Simulation summary

4H-silicon carbide, C_i-N_i pair, 4H, q = +1, Cs symmetry | DFT-r2SCAN | bond length C-C (the shortest at the defect) 1.343 Å | bond length N-C (at the defect) 1.427 Å | net spin moment 0 μB